With HSE06 on r²SCAN geometries, we obtain for an O atom (bonded to 2 In and 1 Ga; 3.29 Å from the defect) at interstitial H (charge -1; as a hydroxyl; nearest metals Ga at 2.4 Å, Ga at 2.4 Å, In at 2.6 Å, In at 2.7 Å and In at 2.9 Å) in non-crystalline InGaZnO₄ formed by cooling at 3 kelvin per picosecond (remark: such values missed their lab check; a learned potential made the glass; metals trap two of the electrons, and in HSE06 such forms are almost never as stable as charge +1) a quadrupole coupling C_Q of ¹⁷O of 5.74 MHz.

Calculations on the ionizing collision of an electron with a free SnClBr molecule producing SnCl + Br⁺ + 2e with CCSD(T)//ωB97X-D3(BJ) (remark: not checked against measurements) yield a thermochemical threshold energy at 0 K of 15.01 eV.

Calculations on N-doped tetragonal (P42/nmc) HfO₂ with N on 3.12% of anion sites and charge-compensating O vacancies on 1.56% of O sites (lattice-matched to the (111) plane of the polar phase at -2% biaxial strain, in its own lowest-energy orientation, Hf₃₂O₆₁N₂ supercell) with LDA (remark: not checked against measurements; the tetragonal cell is distorted, and is tetragonal only on average) yield a shortest edge of the pseudocubic cell of 5.016 Å, a middle edge of the pseudocubic cell of 5.020 Å and a longest edge of the pseudocubic cell of 5.111 Å.

Calculations on Al_Zr substitutional defect in amorphous Ni₅₀Zr₅₀ (site-averaged) with RPBE on r²SCAN geometries (remark: not checked against measurements; a learned potential made the glass; only 2 sites gave a value; sites were chosen for an easy hop of the host's atom) yield a barrier to hop into a neighbouring Zr vacancy of 0.32 eV.

Calculations on H₃PO₄-mediated Si–N bond cleavage in the Si(NHSiH₃)₂F-NHSiH₃ cluster model of SiN_x in water (3 extra explicit H2O, [etchant] = 1 M, associative alternative to the lowest pathway found) with LC-ωPBE-D3(BJ)/SMD//B3LYP-D4 (remark: this method missed its lab check; ωB97M-V's Si-N barriers are far below those from measured etch rates) yield a Gibbs energy barrier at 25 °C (largest rise from the reactants or any minimum reached first) of 48.0 kJ/mol.

Calculations on C bound to a monovacancy in Mo (#229) (C coordinated by 5 Mo, vacancy formation energy included, C from CH₄ releasing H₂) with r²SCAN+rVV10 on rescaled r²SCAN geometries (remark: not checked against measurements) yield a solution energy (without zero-point energy) of 4.18 eV and a solution energy (with zero-point energy from r2SCAN) of 3.61 eV.

Calculations on a Ga vacancy neighboring As at the N position in wurtzite GaN (spin magnetic moments of 1 and 0 μB in charge states 0 and -1, respectively) with HISS (remark: the same atoms are lower as another defect; it has rearranged away from the named sites; one vibration describes it poorly; one charge is never the lowest (negative U); such barriers missed their lab check, and real ones can be far lower) yield a classical capture barrier from the configuration-coordinate curves (electron capture at charge 0) of 0.29 eV and a Marcus capture barrier (electron capture at charge 0) of 0.06 eV.

Calculations on Mg-substituted tetragonal WSi₂(112) (Si-terminated, one Si → Mg, site depth 0.5 Å) with rev-vdW-DF2 yield a height of Mg above the clean surface's top atoms of 0.08 Å, a displacement of Mg from the lattice site of 0.61 Å, a distance from Mg to the nearest Si of 2.73 Å, a distance from Mg to the nearest W of 2.88 Å, a Bader charge of Mg of 1.39 e and a largest displacement of a host atom of 0.18 Å.